Computed values

| Crystal | Space group | System | Functional | Remark | Result |
|---|---|---|---|---|---|
| La₃(TeO₆)(BO₃) | P6₃ | holes in the valence band | r2SCAN + SOC | The holes are so heavy that they may hop rather than move in bands, which the calculation assumes | Seebeck coefficient at 300 K and a carrier concentration of 1e+18 cm⁻³ 776 μV K⁻¹; Seebeck coefficient at 300 K and a carrier concentration of 1e+19 cm⁻³ 578 μV K⁻¹; Seebeck coefficient at 300 K and a carrier concentration of 1e+20 cm⁻³ 380 μV K⁻¹; Seebeck coefficient at 300 K and a carrier concentration of 1e+21 cm⁻³ 188 μV K⁻¹ |
| Ca₂MnAlSe₅ | Cmc2₁ | - | r²SCAN | without LO-TO splitting | highest-frequency Γ mode without LO–TO splitting 426 cm-1 |
| pyrite-type platinum diphosphide | - | mobile electrons | HSE06 + SOC | - | maximum PF/τ at 300 K 23 ×10¹⁰ W/(m K² s); maximum PF/τ at 600 K 61 ×10¹⁰ W/(m K² s); maximum PF/τ at 900 K 98 ×10¹⁰ W/(m K² s) |
| La₂AgS₄ | P2₁/c | at T = 300 K | r²SCAN | - | frequency below which phonons contribute 50% of κL in 100 nm grains 50 cm-1; frequency below which phonons contribute 90% of κL in 100 nm grains 147 cm-1 |
| strontium cyanate (SrC₂O₂N₂) | R3c | - | r²SCAN | - | εs 9 |
| LaInS₃ | Pnma | - | r²SCAN | - | 1D u_rms(La) at 0 K 0.038 Å; 1D u_rms(In) at 0 K 0.039 Å; 1D u_rms(S) at 0 K 0.052 Å |
| LaHfF7 | P21 | - | r²SCAN | signs depend on the cell's orientation | EO coefficient r63 -0.04 pm/V; EO coefficient r41 -0.03 pm/V |
| Ba₃PtAl₁₀O₂₀ | C2/m | - | r²SCAN | - | percentage lattice strain Δa/a at 1% volume dilatation 0.42; relative change in lattice constant b (%) for a volume expansion of 1% 0.31; relative change in cell parameter c (%) for a relative volume change of 1% 0.29 |
| KCu2VSe4 | Ama2 | - | r²SCAN | - | maximum longitudinal piezoelectric coefficient e33* 0.53 C/m²; hydrostatic d coefficient magnitude 3.0 pC/N |
| Mg₂TaN₃ | C2/c | at T = 600 K | r²SCAN | - | median group velocity vg of the heat carriers in the most thermally resistive direction 2.4 km/s; median τ of heat-carrying phonons along the direction of lowest κ 16 ps |
| Ca₄N₂S | Cmcm | holes in the valence band | HSE06 + SOC | - | Seebeck coefficient at 300 K and a carrier concentration of 1e+18 cm⁻³ 597 μV K⁻¹; Seebeck coefficient at 300 K and a carrier concentration of 1e+19 cm⁻³ 400 μV K⁻¹; Seebeck coefficient at 300 K and a carrier concentration of 1e+20 cm⁻³ 210 μV K⁻¹; Seebeck coefficient at 300 K and a carrier concentration of 1e+21 cm⁻³ 68 μV K⁻¹ |
| SrCu₂S₂ | Pnma | at T = 300 K | r²SCAN | - | κL along a in a single 100 nm grain 0.84 W/(m·K); phonon thermal conductivity in the b direction inside one 100 nm grain 1.2 W/(m·K); c-axis κph within one 100 nm crystallite 0.92 W/(m·K) |
| Ag₂P₂O₅F₂ | C2/c | - | r2SCAN+rVV10 and r2SCAN | - | Fröhlich polaron constant α of conduction electrons 2.61; electron polaron binding energy Ep 112 meV; electron-polaron mass m_pol 0.83 m0; Fröhlich coupling constant α for holes 8.78; average LO phonon energy 41 meV |
| Sb2AsSe2 | C2/m | - | r2SCAN + SOC | The undoped crystal's own electrons and holes change the coefficient by 10 μV/K or more up to 10¹⁹ per cm³ at 300 K, up to 10¹⁹ at 600 K and up to 10²⁰ at 900 K, and the second set's often at heavier doping and lower temperature too. Those values, of which some even have their sign reversed, hang on the gap, and on giving electrons and holes the same relaxation time. r2SCAN usually makes a gap too narrow. HSE06 gives these bands a gap of 0.29 eV | S_undoped(300 K) -132 μV K⁻¹; S_undoped(600 K) -94 μV K⁻¹; S_undoped(900 K) -79 μV K⁻¹ |
| mercury(II) molybdate (HgMoO₄) | C2/c | - | r²SCAN | without LO-TO splitting | highest-frequency Γ mode without LO–TO splitting 932 cm-1 |
| PdBr2 | C2/c | - | HSE06 + SOC | - | σ/τ at zero doping and T = 900 K 0.00010 ×10¹⁸ per Ω m s |